| formula | space group | case | method | remark | mean electron effective mass [m_e] |
|---|---|---|---|---|---|
| Cd1 Mg3 S3 Se3 Zn2 | P31m | - | GLLB-SC | - | 0.19 |
| Ge2 S5 Sb1 Sc1 | P3m1 | - | vdW-DF-C09 | - | 0.72 |
| F2 H4 N2 Sn1 | C2/m | [001], [010] shear strain component = +1.5% | DFT-LDA | - | 0.39 |
| ordered Hf₀.₅Zr₀.₅S₂ | P3̄m1 | - | LDA (VWN) | - | 0.57 |
| LaYO3 | P3m1 | - | r2SCAN meta-GGA | - | 1.02 |
| ordered Sn₀.₅Si₀.₅O₂ | P3̄m1 | - | DFT (PBE) | - | 0.43 |
| Ge2SSe | Pmn21 | - | DFT-LDA | doubtful | 0.28 |
| Al1 La1 O3 | Imma | P = 1.5 GPa | DFT (PBEsol) | - | 0.62 |